Computed values

r²SCAN-D4/SMD//B3LYP-D4 predicts that the aqueous Si–Ge oxidation reaction between Cl2 and the Si(GeH3)(OH)2–GeH3 molecular cluster model of SiGe (concerted oxidation with 3 additional explicit waters, etchant concentration 1 mol L⁻¹) (remark: this method missed its lab check; ωB97M-V's barriers for Ge and SiGe are far above those from measured etch rates) has a Gibbs energy of activation at 25 °C taken as the largest increase from the reactants or any preceding minimum of 41.1 kJ/mol and a per-bond log10 TST rate (rate in s⁻¹) for 1 M etchant at T = 25 °C of 5.6. r²SCAN+rVV10 predicts that a surface Pd atom (bonded to 9 Pd; level with the surface's top heavy atom; one of 16 alike) of bare Pd(111) surface has a min. Pd-Pd bond distance of 2.75 Å and a maximum Pd–Pd bond length of 2.76 Å. ωB97M(2) with measured sublimation enthalpies and rev-vdW-DF2's formation energy of the solid predicts that the reaction Al(CH3CH(CH2)CH3)3(g) + Ir(acac)(CO)2(g) → IrAl(s) + CH3C(O)CHCCH2(g) + 2 CH3C(CH2)CH3(g) + CH3CCH(g) + 3 CO(g) + 4 H2(g) (acac: acetylacetonate) (remark: the same calculation in ωB97M-V missed its lab check) has a change in enthalpy on reaction, ΔH, at 298 K of 6.76 eV. a collision-limit estimate on r²SCAN-D4//PBE0-D3(BJ) predicts that the gas-phase reaction GeH2(AsH3) → GeH2 + AsH3 (remark: not checked against measurements) has a log10 of the upper limit to the high-pressure-limit rate constant (s⁻¹) at 200 °C of 7.4, a log10 of the upper limit to the high-pressure-limit rate constant (s⁻¹) at 300 °C of 8.9 and a log10 of the upper limit to the high-pressure-limit rate constant (s⁻¹) at 400 °C of 10.0. DFT (PBEsol) predicts that wurtzite AlN with Zn on 2.08% of the cation sites and O on 2.08% of the anion sites (stress-free, one quasi-random Al47ZnN47O cell, uniform polarization reversal through the layered hexagonal structure) has a Ps = ΔP/2 along the c axis of 133.0 μC cm⁻². ωB97M(2)//PBE0-D3(BJ) predicts that the gas-phase reaction Ni(tmeda)Cl2 → NiCl2 + tmeda (tmeda: tetramethylethylenediamine) (remark: not checked against measurements) has a molar reaction enthalpy at 298 K of 241.2 kJ/mol. HSE06 on r²SCAN geometries gives an O atom (bonded to 1 In, 1 Ga and 1 Zn; 3.85 Å from the defect) at interstitial H (charge -1; as a hydroxyl; nearest metals Zn at 2.4 Å, In at 2.7 Å, Ga at 2.7 Å, Zn at 2.7 Å and In at 2.8 Å) in In-Ga-Zn oxide (amorphous, 1:3:2 metal atomic ratio) (remark: such values missed their lab check; a learned potential made the glass; metals trap two of the electrons, and in HSE06 such forms are almost never as stable as charge +1; includes a lasting rearrangement of the glass; the sign means little, as η is near 1) a C_Q(¹⁷O) of 3.61 MHz. a collision-limit estimate on CCSD(T)//PBE0-D3(BJ) predicts that the gas-phase reaction SbCl2 → SbCl + Cl (remark: not checked against measurements) has a log10 of the upper limit to the high-pressure-limit rate constant (s⁻¹) at 200 °C of -18.0, a log10 of the upper limit to the high-pressure-limit rate constant (s⁻¹) at 300 °C of -12.2 and a log10 of the upper limit to the high-pressure-limit rate constant (s⁻¹) at 400 °C of -8.0. optB88-vdW//r²SCAN+rVV10 gives tetrakis(dimethylamido)hafnium adsorbed on a full inhibitor layer of (diethylamino)trimethylsilane (bound by SiMe3(NEt2) → SiC7H18N* + ½ H2; 2.0 per nm²), less one molecule per cell, on bare W(110) (1.48 nm² cell) (remark: not checked against measurements) an adsorption energy of the intact molecule, negative when bound of -1.58 eV. rev-vdW-DF2//r²SCAN+rVV10 predicts that the reaction Ti(hfac)4* → Ti vacancy + Ti(hfac)4(g) at a top Ti atom (originally bonded to 4 O and 2 F) on fluorinated anatase TiO2(101), with 10.3 F per nm² (1.16 nm² cell) (remark: not checked against measurements; crowded by its periodic images) has an energy required for desorption of the etch product of 1.35 eV. B2GP-PLYP-D3(BJ)//ωB97X-D3(BJ) predicts that the gas-phase ion-pair formation e⁻ + SiMe(OMe) → SiMe⁺ + OCH3⁻ + e⁻ (remark: not checked against measurements) has a 0 K thermochemical threshold energy of 10.17 eV. LAK + Boltzmann transport with a constant mean free path predicts that AuGeLi2 in #216 (crystal structure from r2SCAN) (remark: the same calculation in r2SCAN missed its lab check) has an ordinary Hall effect (OHE) coefficient at 295 K (weak field, negative for electrons) of 2.02 ×10⁻¹⁰ m³/C. a collision-limit estimate on r²SCAN-D4//PBE0-D3(BJ) gives the gas-phase reaction Sn(NMe2) → Sn + NMe2 (remark: not checked against measurements; spin-orbit coupling is treated only roughly) a log10 of the upper limit to the high-pressure-limit rate constant (s⁻¹) at 200 °C of -8.6, a log10 of the upper limit to the high-pressure-limit rate constant (s⁻¹) at 300 °C of -4.3 and a log10 of the upper limit to the high-pressure-limit rate constant (s⁻¹) at 400 °C of -1.3. DFT-LDA gives monoclinic HfO2, space group P21/c, with Ga on 12.5% and Nb on 12.5% of cation sites (σ = 0, single SQS configuration, Hf24Ga4Nb4O64) an εr^S (static, mean) of 19.7, a lowest principal low-frequency permittivity at constant strain, electronic plus ionic of 16.2, an intermediate principal static dielectric constant at constant strain of 20.5 and a largest principal low-frequency dielectric constant, clamped (fixed strain) of 22.3. HSE06 (relaxed in HSE06) gives F_O in amorphous In-Ga oxide (In:Ga = 1:1) (EF at CBM, vs. ½F2 and ½O2, original O-site coordination: 1 Ga (1.83 Å) + 2 In (2.11, 2.16 Å)) (remark: a learned potential made the glass; not checked against measurements; one site in one model; includes a lasting rearrangement of the glass) a charged-state formation energy (q = -1) of 0.48 eV. HSE06 hybrid DFT predicts that Pca2₁ ZrO2 with 9.38% Ca on cation sites, compensated by vacancies on 4.69% of O sites (σ = 0, single SQS configuration, Zr29Ca3O61) (remark: not checked against measurements; the polar phase is strongly distorted) has an average ion-clamped dielectric constant ε∞ of 4.49.